First-principles data

With PBEsol ΔSCF on r2SCAN+rVV10 geometries, we obtain for a surface O atom (bonded to 2 Zr, and to S of the adsorbate; 0.2 Å above the adsorbate-free surface's top heavy atom) beside reacted SOCl2 (split into ClOS (on O and Zr) and Cl (on Zr)) on bare monoclinic ZrO2(-111) (coverage 0.75 per nm²) (remark: its lab check passed, but had no case like this; other products may be lower) an E<sub>B</sub>(O 1s) (adsorbate-free surface E<sub>vac</sub> = 0, calibrated to one experimental line) of 537.75 eV and an O 1s chemical shift referenced to the substrate's own O 1s line of 2.41 eV. With DFT-r2SCAN, we obtain for the recoil ejection of N from the surface of N-modified Mo(100) (2.5 N nm⁻² added to the bare surface) (kick along the outward normal to the N atom, which has 5 N-Mo bonds to the surface and is outermost, 0.79 nm² cell at 0 K) (remark: this method missed its lab check on differences between elements' cohesive energies; r2SCAN probably overstates the slab's magnetism) a neutral N removal energy at frozen geometry of 7.66 eV. With PBEsol on r2SCAN geometries, we obtain for Mn at the Si position in MoSi<sub>2</sub> [I4/mmm, No. 139] (remark: not checked against measurements; may not be converged with the cell's size) a defect formation energy of dissolved Mn, chemical potentials fixed by bulk Mn and bulk Si of 2.08 eV. With LC-ωPBE-D3(BJ)/SMD//B3LYP-D4, we obtain for the aqueous cleavage of the Sc-N bond of Sc(OH)2(H2O)-NHSc(OH)2(H2O) (a cluster model of ScN) by water (3 further explicit waters, in pure water, hydrolysis) (remark: this method missed its lab check; includes the metal's uptake of water; the metal may hold too few waters; forms with a further bridge, which can be much lower, were left out) a Gibbs free energy of the product complex relative to the separated reactants at 25 °C of -120.9 kJ/mol. With collision theory for hard spheres 5 Å across, we obtain for the vapor-phase ligand metathesis of VCl4 with AlH(CH3)2 giving VHCl3 and Al(CH3)2Cl (remark: not checked against measurements; no saddle was found, and the real rate may be far lower) a base-10 logarithm of an upper limit to the limiting high-pressure rate constant k<sub>∞</sub> in cm³ molecule⁻¹ s⁻¹ at 100 °C of -9.5, a base-10 logarithm of an upper limit to the limiting high-pressure rate constant k<sub>∞</sub> in cm³ molecule⁻¹ s⁻¹ at 200 °C of -9.4, a base-10 logarithm of an upper limit to the limiting high-pressure rate constant k<sub>∞</sub> in cm³ molecule⁻¹ s⁻¹ at 300 °C of -9.4 and a base-10 logarithm of an upper limit to the limiting high-pressure rate constant k<sub>∞</sub> in cm³ molecule⁻¹ s⁻¹ at 400 °C of -9.4. Calculations on a single Co adatom at a close-packed step of Ni(100) with RPBE (remark: the same calculation in r2SCAN+rVV10 missed its lab check on barriers) yield an activation energy for adatom hopping on the upper terrace of 0.770 eV, a hop barrier for an adatom attached at the step's foot, moving along the step of 0.443 eV, a step-descent barrier by hopping, from the upper step edge of 0.997 eV, an Ehrlich-Schwoebel (ES) barrier, hopping mechanism, as descent saddle minus terrace saddle of 0.282 eV, an E<sub>ex</sub> for descent of the step (from the upper edge) of 0.718 eV and a ΔE<sub>ES</sub> for the exchange mechanism, E<sub>TS</sub>(descent) − E<sub>TS</sub>(terrace) of 0.003 eV. Calculations on the Zn(C<sub>2</sub>H<sub>5</sub>)<sub>2</sub>···(CH<sub>3</sub>)<sub>3</sub>CNH<sub>2</sub> reactant complex on the gas-phase protonolysis pathway to Zn((CH<sub>3</sub>)<sub>3</sub>CNH)(C<sub>2</sub>H<sub>5</sub>) + C<sub>2</sub>H<sub>6</sub> (singlet) with ωB97X-D3(BJ) yield a length of the Zn–C bond that is cleaved in the reaction of 1.99 Å, a Mayer bond index of the Zn-C bond that the reaction cleaves of 0.95, a length of the H–N bond that is cleaved in the reaction of 1.02 Å, a Mayer bond index of the H-N bond that the reaction cleaves of 0.95, a zinc–nitrogen distance for the bond that the reaction forms of 2.28 Å and a Mayer bond order of the Zn–N bond formed in the reaction of 0.23. Calculations on the complex formed by Ti at the Si position and an O interstitial in 4H-SiC [P6<sub>3</sub>mc, No. 186] (4H polytype, charge +1, spin 1/2, on the quasi-cubic site of Si, about Cs symmetry, nucleus: O with 1 C at 1.37 Å, 1 Si at 1.69 Å and 1 Ti at 1.93 Å, part of the defect, 1.37 Å from the atom with the most spin) with DFT-HSE06 yield an isotropic ¹⁷O hyperfine constant A<sub>iso</sub> of -5.43 MHz, an A<sub>dip</sub>(¹⁷O) (A∥ = A<sub>iso</sub> + 2A_dip) of -11.7 MHz, an oxygen-17 quadrupole coupling constant (QCC) of 9.01 MHz, a nuclear quadrupole coupling asymmetry η of 0.64, a net spin within the atom's Voronoi cell of 0.068 electrons and a s contribution to the site's PAW-sphere spin magnetisation of 0.001 electrons. Calculations on a surface O atom (bonded to 3 Hf, and to Ta of the adsorbate; 1.2 Å below the adsorbate-free surface's top heavy atom) beside intact adsorbed TaF5 on hydroxylated m-HfO<sub>2</sub>(-111) slab with 2.3 singly coordinated and 2.3 bridge-bonded OH groups per nm² of surface (coverage 0.76 per nm²) with HSE06 ΔSCF on r2SCAN+rVV10 geometries (remark: its lab check passed, but had no case like this; partly dissociated, with a bond stretched by over 18%; a bond of the surface opens) yield an E<sub>B</sub>(O 1s) (adsorbate-free surface E<sub>vac</sub> = 0, calibrated to one experimental line) of 535.97 eV and an O 1s chemical shift referenced to the substrate's own O 1s line of 0.77 eV. Calculations on the band of the O-H stretch of hydrogen-bonded OH bonded to Si (the lower in wavenumber of 2 such; one mode per cell) at the reacting site before the step O-H* + O-Hf(OH)3* → (O)2Hf(OH)2* + H2O (earlier: HfCl4 binds at O-H and loses Cl as HCl, then H2O replaces the grafted group's Cl with OH, releasing HCl (three times)) on amorphous SiO2 with 4.1 OH per nm² (1.5 nm² cell) with r2SCAN+rVV10 (remark: such values missed their lab check in r2SCAN+rVV10; one small patch, and a learned potential made the glass) yield a harmonic frequency ω of 3127 cm⁻¹ and a harmonic wavenumber with deuterium substituted for hydrogen of 2286 cm⁻¹. Calculations on the complex formed by B at the Si position and a Si vacancy in zinc-blende Si<sub>0.5</sub>Ge<sub>0.5</sub> (an ordered alloy, net spin 1 μB at charge -2 and 0 μB at charge -3) with DFT-HSE06 (remark: the spin is unsure; the same atoms are lower as another defect; the pair isn't bound at some charges; such barriers missed their lab check, and real ones can be far lower) yield a ΔE<sub>b</sub> for electron capture, q = -2 (classical, from potential energy curves along the configuration coordinate) of 0.02 eV, a Marcus-theory energy barrier to electron capture, initial charge -2 of 0.02 eV and an E<sub>b</sub> (Marcus), hole capture, q = -3 of 1.17 eV. Calculations on a shorted TiN/PbZr<sub>0.5</sub>Ti<sub>0.5</sub>O<sub>3</sub>/TiN ferroelectric capacitor (tetragonal P4mm film, all layers (001)-oriented) (16 cation planes thick, ending in (Zr,Ti)O2 below and PbO above, ordered alloy, rock-salt TiN strained to fit the film, abrupt single-domain model) with spin-polarized r2SCAN+rVV10 on geometries relaxed without spin (remark: not checked against measurements; the electrode is strained by up to 5.5%) yield a ΔE (P<sub>up</sub> state minus P<sub>down</sub> state) of 0.62 J/m2.